Calculated properties

According to HSE06, Zn substituting for Ag (site 3 of 4) in Pd3Ag7 (space group P-1) (1 in 21) has a density of states within about 0.4 eV of the Fermi level of 0.224 states/eV per atom.

At the r2SCAN level, Fe2O3 (space group R-3c) shows a density of states within about 0.4 eV of the Fermi level of 0.197 states/eV per atom, a spin polarisation near the Fermi level of -22.11 % and a largest spin moment on one atom of 4.183 μB. As measured, Fe2O3 (α, corundum, R-3c) has an ordered moment of 5 μB (for Fe, approximate, neutron diffraction).